DFT results

Crystal; Space group; System; Functional; Formation energy per atom [eV/atom]
Cl5HMn2Rb2; P4/mmm; -; r²SCAN+U+rVV10; -1.66
Yb5Ag3; I4/mcm; -; r2SCAN; -0.29
Cr7Fe3O16; P1; -; HSE06; -2.04
AuCa2N; Cmcm; -; r2SCAN; -0.92
CrH4Sc; P4/mmm; NM calculation; r2SCAN; -0.27
AlMgPt; F-43m; -; r2SCAN; -0.78
cubic rubidium tin triiodide; -; -; r²SCAN+rVV10; -0.96
MnTe6O13; R-3; -; r²SCAN+U; -1.27
KO12Sb5Zn; C2/m; -; r2SCAN; -1.52
NSeTa; R-3m; -; r²SCAN+rVV10; -1.17
Mg(OH)2·H2O; P21; -; r²SCAN+D3; -1.56
LaNaO6Zr2; R3; -; r²SCAN+rVV10; -3.50